At the r²SCAN on r²SCAN+rVV10 geometries level, a free-standing (001) film of 4 cation layers cut from tetragonal (P42/nmc) HfO2 (indexed on a 3.6 × 3.6 × 5.2 Å cell, with 2 H2O taken up on each face per 25 Å² cell) (remark: not checked against measurements; the film left that phase as it relaxed, and what it became depends on the search; sensitive to the arrangement of H) shows a magnitude of the difference between its faces' vacuum levels of 0.00 eV.
At the r²SCAN on r²SCAN+rVV10 geometries level, an antipolar o-Hf₀.₅Zr₀.₅O₂ (211) film (Pbca, freestanding, 5 cation layers thick) (Miller indices referred to a 10.0 × 5.2 × 5.1 Å cell, alternating Hf and Zr planes, 4 H₂O adsorbed per 90 Å² cell on each surface) (remark: not checked against measurements; sensitive to the arrangement of H) shows a magnitude of the difference between its faces' vacuum levels of 0.37 eV.
According to PBEsol on r²SCAN+rVV10 geometries, a free-standing ZrO₂ slab (parent phase: tetragonal P42/nmc, orientation: (101), cation layers: 5) (3 adsorbed H₂O per face per 45 Å² surface unit cell, indices based on a 3.6 × 3.6 × 5.2 Å unit cell) (remark: not checked against measurements; sensitive to the arrangement of H) has a magnitude of the difference between its faces' vacuum levels of 0.00 eV.
At the HSE06 on r²SCAN+rVV10 geometries level, a free-standing (101) film of 4 cation layers cut from anatase (I41/amd) TiO2 (2×1 cell, with 2 × (O replaced by NH) on each face per 39 Å² cell) (remark: not checked against measurements; sensitive to the arrangement of H) shows a magnitude of the difference between its faces' vacuum levels of 0.01 eV and a change in ionisation energy from the bare film (from the bulk band edge, mean of both faces) of -1.35 eV.